DFT-PBEsol gives neutral Cd on the Zn site (site 1 of 5) in rhombohedral MgCdZn₅O₇ (R3m, rhombohedral) (42-atom cell, chemical potentials of the pure elements) an energy of formation of 1.1 eV.
DFT-PBEsol gives a neutral P vacancy (site 2 of 4) in monoclinic In₆P₄AsSb (C2, monoclinic) (36-atom cell, chemical potentials of the pure elements) an energy of formation of 2.2 eV.
PET-MAD-S 1.6 (machine-learned potential) gives the neutral Si self-interstitial in hexagonal ThSi₂ (thorium disilicide) (P6/mmm, hexagonal) (Si-rich limit, 24-atom supercell) an energy of formation of 2.9 eV.
DFT-PBEsol gives a neutral N vacancy (site 3 of 3) in hexagonal ZrNb₅N₆ (P-6m2, hexagonal) (48-atom cell, chemical potentials of the pure elements) an energy of formation of 3.2 eV.
BEEF-vdW predicts that a neutral In vacancy in rhombohedral ordered In₀.₅Ga₀.₅P (R-3m, rhombohedral) (32-atom cell, chemical potentials of the pure elements) has an energy of formation of 2.0 eV.
DFT-r2SCAN predicts that a neutral Li interstitial in orthorhombic Mg₂CdHgTe₄ (Amm2, orthorhombic) (32-atom cell, chemical potentials of the pure elements) has an energy of formation of -0.2 eV.
DFT-PBEsol gives a neutral Li interstitial in monoclinic GeSi₆C₆Sn (Cm, monoclinic) (42-atom cell, chemical potentials of the pure elements) an energy of formation of 1.1 eV.
DFT-HSE06 gives a neutral Cd-on-Zn antisite (next to 3 S and 1 Se) in Cd3Zn3S2Se4 (P3m1) (48-atom cell, from the pure elements) an energy of formation of 0.1 eV.